[GGA-PBEsol] spinel ZnFe2O4 in Fd-3m: calculated band gap E_g = 0.00 eV; vs observed: band gap 1.9 eV (spinel)
[r²SCAN+U] EuNiIn2 in Cmcm, no. 63: magnetic Curie temperature = 63 K, mean-field transition temperature T_MF = 81 K, paramagnetic Curie temperature θ_p = 81 K, energy span of the magnon dispersion = 9.5 meV
[DD-RSH-CAM] BaGe2P2 in P42mc, no. 105, V_Ge center, on the 4e position, fractional coordinates 0.17, 0.5, 0.62: E(+/2+) - E_VBM = 0.29 eV
[r²SCAN+rVV10] Cu2IrCl8 in P-1, no. 2: Cu local moment = 0.63 Bohr magnetons, Ir local moment = 0.36 Bohr magnetons